{"formula": "Br5Cs2MoO", "sg": "I4mm", "case": "(001) biaxial strain, ε = +3%", "xc": "CHGNet 0.3.0 (machine-learned potential)", "mean atomic volume [A^3/atom]": 38.0}
{"formula": "GeW7", "sg": "Pm-3", "xc": "DFT-LDA", "density of states within about 0.2 eV of the Fermi energy [states/eV per atom]": 0.535}
{"formula": "AuLiPt4Rh6", "sg": "I4/mmm", "xc": "PBEsol+DMFT", "largest persistent d-electron local moment in the paramagnet [μ_B]": 0.191, "highest instantaneous on-site magnetic moment of the d electrons [μ_B]": 1.301, "quasi-particle mass in units of the bare band mass": 1.181}
{"formula": "Al4GaP5", "sg": "R3m", "xc": "GAM", "mean atomic volume [A^3/atom]": 20.5}
{"formula": "GeLi2S2Se2Sn", "sg": "Cm", "xc": "DFT (PBEsol)", "calculated bandgap energy [eV]": 1.62}
{"formula": "Rh4Bi4SeS3", "sg": "R3", "xc": "TASK", "calculated bandgap energy [eV]": 0.62}
{"formula": "C2GeSi2Sn", "sg": "P3m1", "case": "[1-100], [11-20] shear strain component = +5.4%", "xc": "HSE06 hybrid DFT", "calculated bandgap energy [eV]": 0.00}
{"formula": "PdSc3", "sg": "Immm", "xc": "DFT-LDA", "density of states within about 0.4 eV of the Fermi energy [states/eV per atom]": 1.114}